Computed values

With DFT-r2SCAN, we obtain for a (202̄1)-oriented surface of WC-type ZrSe a surface energy of 1.53 J/m². Calculations on the (021) surface of PbCu2O2 (space group C2/c) with r2SCAN+rVV10 yield a surface energy of 0.83 J/m². Calculations on the (110) surface of LaPd2Si (space group Pnma) with DFT-r2SCAN yield a surface energy of 1.11 J/m². With r2SCAN+rVV10, we obtain for the (111) surface of NaY2Ru (space group Fm-3m) a surface energy of 0.82 J/m². With r2SCAN+rVV10, we obtain for a (100)-oriented surface of LaYNiI (space group Pnma, #62) (no spin) a surface energy of 0.49 J/m². With r2SCAN+rVV10, we obtain for a (100)-oriented surface of half-Heusler YPdSb a surface energy of 1.31 J/m². Calculations on a (0001)-oriented surface of Ba₇Al₁₀ (space group R3̄m, #166) with DFT-PBE yield a surface energy of 0.34 J/m². Calculations on a (001)-oriented surface of Sr₂Pd₂Tl (space group Immm, #71) with DFT-r2SCAN yield a surface energy of 0.64 J/m². With r2SCAN+rVV10, we obtain for the (110) surface of BaCa (space group Pm-3m) a surface energy of 0.44 J/m². Calculations on a (0001)-oriented surface of Ni₂ZrGa (space group P6₃/mmc, #194) (no spin) with DFT-r2SCAN yield a surface energy of 2.01 J/m². With r2SCAN+rVV10, we obtain for the (100) surface of Th(NH2)N (space group P21/c) a surface energy of 0.48 J/m². With DFT-PBE, we obtain for a (001)-oriented surface of LaZrBi (space group P4/nmm, #129) a surface energy of 0.56 J/m².